{"formula": "hafnium nitride bromide", "sg": "R-3m", "case": "on the lattice of HfNCl", "xc": "MACE-MPA-0+D3(BJ) (machine-learned potential)", "lowest Γ-point phonon frequency excluding acoustic modes (imaginary reported as negative) [cm^-1]": 93.13}
{"formula": "W2SeTe3", "sg": "P-3m1", "xc": "GLLB-SC", "harmonic average of the effective mass of holes over crystal directions [m_e]": 0.644}
{"formula": "SnGeTe2", "sg": "Pmn21", "xc": "DFT (LDA)", "remark": "doubtful", "N(E) within ~0.2 eV of EF [states/eV per atom]": 0.042}
{"formula": "AgCuAs2S2", "sg": "Pmn2_1", "case": "-3% biaxial strain in the (010) plane, other dimensions held", "xc": "PBE+D3(BJ)", "N(E) within ~0.4 eV of EF [states/eV per atom]": 0.081}
{"formula": "Mn6IrPt", "sg": "P-6m2", "case": "+1% biaxial strain in the (0001) plane", "xc": "vdW-DF-C09", "total density of states (TDOS) at EF [states/eV per atom]": 0.777}
{"formula": "HfNb2TiSi8", "sg": "Amm2", "xc": "MACE-MPA-0 (machine-learned potential)", "remark": "without LO-TO splitting", "maximum zone-center phonon frequency (no LO-TO splitting) [cm^-1]": 405}
{"formula": "Al2PAs", "sg": "R3m", "xc": "PET-OMAD-S (machine-learned potential)", "isotropic shear modulus μ (Hill approximation) [GPa]": 39.18, "Young's modulus (Voigt–Reuss–Hill average) [GPa]": 100.1, "C11 [GPa]": 135.8, "C12 [GPa]": 49.58, "C13 [GPa]": 40.32, "C33 [GPa]": 144.2}
{"formula": "Sr2ZrTiO6", "sg": "I4/m", "xc": "MACE-MPA-0+D3(BJ) (machine-learned potential)", "mean atomic volume [A^3/atom]": 13.1}